Calculated properties

1. Rh(CH2CHCH2)(CO)2 adsorbed on the mixed aluminum/rhodium-terminated (110) face of RhAl already covered with 2.0 CH2CHCH2 species per square nanometer, slab cell with a surface area of 1.01 nm²: rev-vdW-DF2 shortest bond from adsorbate Rh to surface Al 2.38 Å, shortest bond from adsorbate Rh to surface Rh 2.79 Å, shortest bond from adsorbate C to surface Rh 2.02 Å, longest Rh-C bond length within the adsorbate 2.33 Å, longest C-C bond length within the adsorbate 1.48 Å, C-O bond length within the adsorbate 1.19 Å